trigonal manganese(II) hexacyanoferrate(II) (space group P-31m, no. 162), temperature: 1000 by PET-OMat → difference between the largest and the smallest expansion along the cell's axes, from 300 K to 1000 K, in dynamics under a universal potential 37.0 10⁻⁶/K